DFT results

At the optPBE-vdW level, Sr4AgPtPd6Al8 [I-42m] (remark: doubtful: it includes the strain energy of another functional's geometry) shows an E_mix (ref. Sr₂PtPd₃Al₄ and Sr₂AgPd₃Al₄, both P4̄m2) of -0.998 meV/atom.